{"formula": "diamond cubic Si", "sg": "Fd-3m", "case": "vacancy of Si, charge +1, spin 1/2, about D2d symmetry, nucleus: Si with 3 Si at 2.34 to 2.40 Å, with the most spin, mean of 4 alike", "xc": "PBEsol on HSE06 geometries", "remark": "the ground state is unsure; may not be the lowest state of this charge; not fully relaxed; not the lowest state that a search found; the isotropic part lacks core polarization", "Fermi-contact hyperfine coupling a for silicon-29 [MHz]": -93.7, "²⁹Si dipolar hyperfine coupling T (A∥ = a_iso + 2T) [MHz]": -13.0}